r2SCAN predicts that SrAgAl3Ga3 [No. 99] has a cell volume per atom of 20 Å³/atom. r2SCAN predicts that an Al_{Au} center in Y7Au2Te2 [No. 44] (site fraction 1/6) has a lattice constant a of 4.116 Å, a lattice constant b of 15.52 Å, a c of 9.746 Å, an average nearest-neighbor distance at the 7-coordinate dopant site of 3.094 Å and a change in cell volume per atom of 0.246 %. r2SCAN gives BaAlGeF [No. 129] a lattice constant a of 4.234 Å, a c of 9.859 Å, a theoretical density of 4.808 g/cm3, a mean nearest-neighbour distance of 2.619 Å and a shortest nearest-neighbor distance of 2.607 Å. r2SCAN gives Cd4SnGe3As8 [No. 5] a mixing enthalpy with respect to I-42d CdSnAs2 and I-42d CdGeAs2 of 5.244 meV atom⁻¹. r2SCAN gives AgCuZnGeTe4 [No. 82] a formation energy per atom of -0.2 eV atom⁻¹. LDA predicts that a Rh_{Ir} center in Y2Ir3Zn [No. 166] (site fraction 1/12) has a DOS within ~0.4 eV of EF of 0.715 states/eV per atom. WC gives the (11-20) surface of BaVAsO6 [P312] (10.0 Å film) (remark: doubtful: it includes the strain energy of another functional's geometry) a γ_surf of 0.3 J m⁻². MACE-MPA-0 (machine-learned potential) gives Sn4SiGe3 [No. 156] a formation energy per atom of 0.1 eV atom⁻¹. HSE06 predicts that a BaZnTiSe4(100) slab [No. 125] (8.1 Å thick layer) has a calculated minimum direct band gap of 2.987 eV. r2SCAN predicts that Ni2Cu13 [No. 2] has a DOS within ~0.4 eV of EF of 0.404 states/eV per atom. r2SCAN predicts that TiNiAl3 [No. 63] has a cell volume per atom of 14 Å³/atom. HSEsol gives a Ca4Sn2N(001) slab [No. 141] (21.5 Å thick layer) a DOS within ~0.2 eV of EF of 0.412 states/eV per atom. r2SCAN+D3(BJ) gives SrZn2 [No. 194] a DOS within ~0.4 eV of EF of 0.477 states/eV per atom. vdW-DF3-opt2 predicts that Zr3Ti3Ir2 [No. 155] (remark: doubtful: it includes the strain energy of another functional's geometry) has a mixing enthalpy with respect to Pm-3n Ti3Ir and Pm-3n Zr3Ir of 35.05 meV atom⁻¹. HISS predicts that Ca2ZnGa7 [No. 115] has a DOS within ~0.4 eV of EF of 0.175 states/eV per atom. LDA gives a neutral V_{Al} center (site 1 of 3) in SrY2Al9 [No. 166] (48 atoms per supercell) a DOS within ~0.4 eV of EF of 0.457 states/eV per atom. AM05 predicts that a neutral V_{Ir} center (site 2 of 3) in La2TiIr4Ge3 [No. 115] (30 atoms per supercell) has a DOS within ~0.4 eV of EF of 0.718 states/eV per atom. SevenNet-0 (machine-learned potential) predicts that a V2Mo(110) slab [No. 139] (10.6 Å thick layer) has a γ_surf of 3.0 J m⁻². PET-OMAD-S (machine-learned potential) gives a neutral Ga interstitial in Ga6Ge5 [R-3c] (44-atom cell, Ga-rich) a formation energy E_f of 0.8 eV. SevenNet-0 (machine-learned potential) predicts that a Cs2MnCl6(110) slab [No. 225] (14.3 Å thick layer) has a γ_surf of 0.1 J m⁻². HISS predicts that a FrAgF5(100) slab [No. 12] (13.3 Å thick layer) (remark: doubtful: it includes the strain energy of another functional's geometry) has a γ_surf of 0.1 J m⁻². MS-PBEl gives KV2Cl6 [No. 162] (remark: doubtful: it includes the strain energy of another functional's geometry) a formation energy per atom of -1.6 eV atom⁻¹. PBEsol gives a HfPt2(101) slab [No. 139] (12.7 Å thick layer) a γ_surf of 2.2 J m⁻². PBEsol predicts that TiFeO4 [I-4m2] has a DOS within ~0.4 eV of EF of 0.489 states/eV per atom, a spin polarization near EF of -60.96 % and a maximum atom-resolved spin moment of 2.222 μ_B.